Calculated properties

AlGa$_{4}$BN$_{6}$ (R3)
functional: HSE06+BSE
refractive index at 589 nm including excitonic effects: 2.308

ZnSiN2 (R-3m)
functional: HSE06+BSE
refractive index at 589 nm including excitonic effects: 2.523
experimental value: ZnSiN2 (Pna21): refractive index 2.179 (film, at 676.4 nm, in the basal plane, TE min guided mode, assumed to be n_x)

MgS (R3m)
functional: G0W0+BSE
refractive index at 589 nm including excitonic effects: 2.069
experimental value: MgS (Fm-3m): refractive index 2.271 (at 589 nm, 298 K)

ordered Sc$_{0.25}$In$_{0.25}$Al$_{0.5}$N (C2/m)
functional: HSE06+BSE
refractive index at 589 nm including excitonic effects: 2.677